the reaction Mo(CH2CHCH2)(Cp)* → Mo(CH2CHCH2)* + (Cp)* on Mo(321); harmonic transition-state theory on r²SCAN+rVV10//rev-vdW-DF2 (remark: the same calculation in rev-vdW-DF2 missed its lab check on barriers; the barrier may be too low, as DFT didn't follow the whole path; the barrier may be far too high, as the path may not begin at the reactant's lowest pose); log10 k_fwd (s⁻¹) at 200 °C 2.1; log10 k_fwd (s⁻¹) at 300 °C 4.2; log10 k_fwd (s⁻¹) at 400 °C 5.6; 300 °C reverse rate constant per site at unit coverages, log10(k/s⁻¹) 1.6
H loss from CH3CH2CH2CH2* to give CH3CH2CH2CH* and H* on the Si-terminated (10-11) facet of hexagonal-phase MoSi2; harmonic transition-state theory on RPBE//rev-vdW-DF2; log10 k_fwd (s⁻¹) at 200 °C 3.4; log10 k_fwd (s⁻¹) at 300 °C 5.0; log10 k_fwd (s⁻¹) at 400 °C 6.2; 300 °C reverse rate constant per site at unit coverages, log10(k/s⁻¹) 3.9